First-principles data

compound	space group	case	theory	remark	energy of formation [eV/atom]
CoTeBr	C2/m	sheet, 1 layer	LDA	doubtful: it includes the strain energy of another functional's geometry	-0.33
orthorhombic Au₅SnAs₂	#71	-	LDA	doubtful: it includes the strain energy of another functional's geometry	0.08
rhombohedral Ca₃LaAl₈	#160	-	OFR2	doubtful: it includes the strain energy of another functional's geometry	-0.40
tetragonal Pd₅AgZn₄	#123	-	r²SCAN+rVV10	-	-0.52
V4WSn	Cmmm	-	PBEsol	-	0.09
trigonal BaMo₂O₆	#162	-	SOGGA	-	-2.24
orthorhombic Ti₂Pt₃	#63	-	r²SCAN+SOC	doubtful: it includes the strain energy of another functional's geometry	-0.99
inverse perovskite Sr₃SnO	-	-	r2SCAN	-	-1.71
orthorhombic Ni₂In₅Au₃Ag₂	#44	-	optPBE-vdW	doubtful: it includes the strain energy of another functional's geometry	-0.02
orthorhombic PbSi₄	#44	-	r2SCAN	-	0.22
monoclinic Fe₂Rh₄Pt₃	#12	-	TM	not the ground state; doubtful: it includes the strain energy of another functional's geometry	-0.08
tetragonal CsCo₂P₂	#139	-	HSE06	doubtful: it includes the strain energy of another functional's geometry	-0.35